First-principles data

We ran HSE06 on RbMnBi (P4/nmm) and found that its computed band gap Eg is 1.0 eV.
When Mo3Ru5 (Pmm2) (-1.5% biaxial strain in the (001) plane) is calculated with r2SCAN, the atomic volume is 14 Å3/atom.
We ran LDA on SiSn (Pmma) (remark: doubtful: the k-mesh, or the interpolation on it, may be too coarse) and found that its density of states N(E) averaged over approximately EF ± 0.2 eV is 0.376 states/eV per atom and its average vF is 10.25 10⁵ m/s.
We ran HSE06@PBE on Mo1 O12 Te3 (R-3) and found that its computed direct gap Eg,dir is 3.235 eV.
When Mn1 N2 Sn1 (P3m1) ((0001)-plane biaxial strain: +0.75%) is calculated with rev-vdW-DF2, the computed band gap Eg is 0.0 eV.
We ran PET-OMat-S (machine-learned potential) on Br3 Sb7 (C2/m) (remark: doubtful: it includes the strain energy of another functional's geometry) and found that its enthalpy of formation is 0.0 eV atom⁻¹.
When LaSF (P4/nmm) is calculated with PBEsol, the cell parameter a is 4.001 Å, the c lattice constant is 6.898 Å, the ρ is 5.712 g/cc and the avg. NN distance rNN is 2.668 Å. Experiment gives LaSF (P4/nmm) a = 4.02, c = 6.99 Å (PbClF type) and a density of 5.54 g/cm³ (tetragonal PbFCl type, 298 K, directly measured, not X-ray).
When N3 Nb2 Zr1 (P-3m1) is calculated with MACE-MPA-0 (machine-learned potential), the atomic volume is 11 Å3/atom.
When B4N3P (R-3m) is calculated with r²SCAN+D3(BJ), the atomic volume is 11 Å3/atom.
When rhombohedral Pb3P2O8 is calculated with MACE-MPA-0 (machine-learned potential), the enthalpy of formation is -2.0 eV atom⁻¹. Measurements on Pb3P2O8 (C2/c) find a formation enthalpy of -620.3 kcal/mol (single crystal, 298 K).
We ran PBEsol on Ge6 Se7 Sn2 Te1 (Pm) (+3% (001) biaxial strain, out-of-plane dimension fixed) and found that its strain energy per atom is 14.80 meV per atom and its avg. in-plane stress (+ = tension) is 2.941 GPa.
We ran PBE0 on HfZr3S8 (P-4m2) and found that its computed band gap Eg is 2.3 eV.